We ran PBEsol on HSE06 geometries on a C-for-O substitution adjacent to a Si-for-Hf substitution (CO–SiHf) in baddeleyite-type HfO2 (charge +3, spin 1/2, on the O site with 3 Hf at a mean 2.08 Å, about C1 symmetry, nucleus: Hf with 7 O at 2.04 to 2.42 Å, 3.2 Å from the atom with the most spin) (remark: the isotropic part lacks core polarization) and found that its isotropic hyperfine coupling constant of ¹⁷⁷Hf is 45.7 MHz and its b(¹⁷⁷Hf) in A∥ = a + 2b is 2.99 MHz.